Calculated properties

1. MoSiC2 (R3m): DFT-r2SCAN cell volume per atom 11.6 A^3/atom